Calculated properties

compound & system & functional & remark & avg. tail tilt vs. surface normal [degrees] \\
\hline
bare θ-TaN(0001), ending in Ta & ordered monolayer of the thiol C18H38S (R-SH → RS* + ½ H2, R = octadecyl), 3.84 molecules per nm², 2 per cell & rev-vdW-DF2 & this kind of calculation missed its lab check; such tilts were far too large & 49 \\
hydroxyl-covered (0001) plane of α-phase Al$_2$O$_3$ with 15.3 × 10¹⁴ bridging OH groups per cm² & ordered monolayer of the silanetriol C6H7F9O3Si (O-H* + R-Si(OH)3 → O-Si(OH)2R* + H2O, R = 1H,1H,2H,2H-perfluorohexyl), 3.41 molecules per nm², 2 per cell & rev-vdW-DF2 & this kind of calculation missed its lab check; such tilts were far too large; the silanes aren't cross-linked & 27 \\